Simulation summary

Pd7Sn in Fm-3m, No. 225, lead-on-tin substitution, substituted fraction x = 1/4 / revTPSS / density of states within about 0.4 eV of the Fermi level: 1.137 states/eV per atom
MgZr3 in P4/mmm, No. 123, niobium-on-zirconium substitution (next to 12 Zr), substituted fraction x = 1/27 / r2SCAN / substitution energy: 0.5 eV
BaScCuTe2Se in Cmc21 / r2SCAN / volume: 28 Å³/atom
Al2AsBi(110) slab in I-42d, No. 122, film 10.6 angstroms in thickness / TPSS / electron affinity: 4.3 eV
Mg3RhGa2(010) slab in Immm, No. 71, film 8.8 angstroms in thickness / WC / density of states within about 0.2 eV of the Fermi level: 0.445 states/eV per atom
NaBa3Ru2O9 in P-3m1, No. 164, strontium-on-barium substitution (site 1 of 2), substituted fraction x = 1/6 / r2SCAN / substitution energy: 0.1 eV
HfZrC in P3m1, N substituting for C, 1 in 9 / r2SCAN+D3(BJ)-ATM / density of states within about 0.4 eV of the Fermi level: 0.696 states/eV per atom
Ba2LaTaO6 in R-3, No. 148, tellurium-on-tantalum substitution, substituted fraction x = 1/4 / MS-PBEl (remark: doubtful) / net spin moment of the cell: 0.481 μB / largest spin moment on one atom: 0.095 μB
Cs4KCuBi2 in R-3m / PBEsol / formation energy: -0.3 eV/atom
Ba2Ir2SO3 in Pm, No. 6 / LAK (remark: doubtful: it includes the strain energy of another functional's geometry) / formation energy: -1.6 eV/atom
BiSb3S2Te4 in Pm, No. 6, freestanding sheet, thickness 1 layer / PET-OMat-S+D3(BJ) (machine-learned potential) / formation energy: -0.1 eV/atom
Ti3Fe3AsP2 in P-62m, No. 189 / r2SCAN / formation energy: -0.8 eV/atom
Ti5Ir3 in P63/mcm, neutral H interstitial, 32-atom cell, from the pure elements / PBEsol / formation energy: -0.9 eV
YCu6O8 in Fm-3m, No. 225, neutral vacancy on the yttrium sublattice, vs. pure elements, 60 atoms/cell / r2SCAN+D3(BJ)-ATM (remark: doubtful: it includes the strain energy of another functional's geometry) / formation energy: 12.5 eV
Hf2N in Pnnm, No. 58, neutral vacancy on the nitrogen sublattice, periodic cell with 24 atoms / HSE12s / density of states within about 0.4 eV of the Fermi level: 0.363 states/eV per atom
CsSnSb in P6_3mc, No. 186 / SCAN+rVV10 / hole mass (harmonic mean over directions): 0.223 m_e
Y4N2SSe2 in C2/m, No. 12 / PBEsol / theoretical band gap: 1.3 eV
Nb3Ni5Sb5 in C2 / SevenNet-l3i5 (machine-learned potential) (remark: without LO-TO splitting) / highest zone-center phonon: 244 cm-1
SC16 GaAs(001) slab, film 3.5 angstroms in thickness / LDA (remark: doubtful: it includes the strain energy of another functional's geometry) / surface energy: 0.5 J/m2 [experiment: GaAs (zinc-blende, F-43m): surface energy 0.86 J/m² ((110) face)]
TiIr5 in Cmmm, No. 65 / PET-OMAD-S (machine-learned potential) / shear modulus (Hill average): 210.6 GPa / Young's modulus (Hill average): 521.1 GPa / Poisson's ratio (Hill average): 0.237 / longitudinal speed of sound in a polycrystal: 5.547 km/s / transverse speed of sound in a polycrystal: 3.255 km/s / elastic Debye temperature: 445.2 K
Sc2NiAg(110) slab in P4/mmm, No. 123, film 4.5 angstroms in thickness / r2SCAN / work function: 3.3 eV
MgScHf, (100) film, about 8 Å thick / PBEsol / density of states within about 0.2 eV of the Fermi level: 1.254 states/eV per atom
Mo3Ir in Pm-3n, Rh substituting for Ir, 1 in 8 / SCAN+rVV10 / substitution energy: 0.6 eV
Li2O in Pnma, (001) surface, 5.8 Å film / HSE06 / ionization potential: 4.5 eV
IrPt2AgO6 in R3, No. 146 / MS1 / volume: 12 Å³/atom
Ti4Pt5Zn in P4/mmm, No. 123 / PBEsol / lowest optical phonon at the zone centre (negative if imaginary): 45.49 cm⁻¹
YZnAsO(11-20) slab in R-3m, No. 166, film 7.8 angstroms in thickness / HISS (remark: doubtful: it includes the strain energy of another functional's geometry) / surface energy: 0.9 J/m2
Y4AgSeS2 in P2/m, No. 10, neutral silver antisite on the selenium site, vs. pure elements, 32 atoms/cell / PBEsol / formation energy: 3.5 eV
Nb2Pd2SiGe in Pmn2_1, No. 31 / PBEsol / density of states within about 0.4 eV of the Fermi level: 0.588 states/eV per atom / energy of mixing from NbPdSi and NbPdGe in the Pnma structure: 1.230 meV/atom
La2AgCu(110) slab in Pmc2_1, No. 26, film 11.0 angstroms in thickness / MACE-MPA-0 (machine-learned potential) / surface energy: 0.8 J/m2
FeAl6Ge2 in P-62m, No. 189 / HSE06 (remark: doubtful: it includes the strain energy of another functional's geometry) / formation energy: 0.0 eV/atom
Cd5HgS2Se4 in P3, No. 143, antimony-on-sulfur substitution (next to 3 Cd and 1 Hg), 16.7% Sb-doped / r2SCAN+rVV10 / net spin moment of the cell: 1 μB / largest spin moment on one atom: 0.229 μB